Simulation summary

the gas-phase dissociative electron attachment e⁻ + WF2(NH2) → WF(NH2) + F⁻ by B2GP-PLYP-D3(BJ)//ωB97X-D3(BJ) (remark: not checked against measurements; a ground state's spin is unsure) -> thermochemical threshold energy at 0 K 2.42 eV
the gas-phase dissociative ionization e⁻ + GaCl2(StBu) → GaCl2 + StBu⁺ (rearranged) + 2 e⁻ by B2GP-PLYP-D3(BJ)//ωB97X-D3(BJ) (remark: not checked against measurements) -> thermochemical threshold energy at 0 K 9.74 eV
gas-phase dissociative electron attachment e⁻ + InBr3(NCMe) → InBr3⁻ + MeCN, NCMe: acetonitrile by B2GP-PLYP-D3(BJ)//ωB97X-D3(BJ) (remark: not checked against measurements) -> thermochemical threshold energy at 0 K -1.52 eV
gas-phase dissociative ionization e⁻ + W(NtBu)(NMe2)2 → W(NMe2)2 + NtBu⁺ (rearranged) + 2 e⁻ by PBE0-D3(BJ)//ωB97X-D3(BJ) (remark: not checked against measurements; a ground state's spin is unsure) -> thermochemical threshold energy at 0 K 11.64 eV
dissociative electron capture by gaseous SiF(NH$_2$)$_3$ to give Si(NH$_2$)$_3$⁻ and atomic fluorine by B2GP-PLYP-D3(BJ)//ωB97X-D3(BJ) (remark: not checked against measurements) -> thermochemical threshold energy at 0 K 6.33 eV
reaction WO$_2$(g) + e⁻ → WO⁺(g) + O(g) + 2e⁻ by r²SCAN-D4//ωB97X-D3(BJ) (remark: not checked against measurements) -> thermochemical threshold energy at 0 K 14.91 eV
gas-phase dissociative ionization e⁻ + AlCl(SMe) → AlCl + SMe⁺ + 2 e⁻ by B2GP-PLYP-D3(BJ)//ωB97X-D3(BJ) (remark: not checked against measurements) -> thermochemical threshold energy at 0 K 10.93 eV
gas-phase ion-pair formation e⁻ + isoprene → CH2CHCCH2⁺ + CH3⁻ + e⁻, parent molecule: 2-methyl-1,3-butadiene by B2GP-PLYP-D3(BJ)//ωB97X-D3(BJ) (remark: not checked against measurements) -> thermochemical threshold energy at 0 K 11.26 eV
the gas-phase dissociative electron attachment e⁻ + Sr(OH)2 → Sr(OH)⁻ + OH by r²SCAN-D4//ωB97X-D3(BJ) (remark: not checked against measurements) -> thermochemical threshold energy at 0 K 3.70 eV
gas-phase dissociative electron attachment e⁻ + SiMe2 → SiMe⁻ + CH3 by PBE0-D3(BJ)//ωB97X-D3(BJ) (remark: not checked against measurements) -> thermochemical threshold energy at 0 K 2.16 eV
dissociative electron attachment to gas-phase IrOCl yielding Cl⁻ and IrO by r²SCAN-D4//ωB97X-D3(BJ) (remark: not checked against measurements; a ground state's spin is unsure) -> thermochemical threshold energy at 0 K 0.75 eV
the gas-phase dissociative electron attachment e⁻ + CH3CHFCH3 → iPr⁻ + F, parent molecule: 2-fluoropropane by PBE0-D3(BJ)//ωB97X-D3(BJ) (remark: not checked against measurements) -> thermochemical threshold energy at 0 K 5.14 eV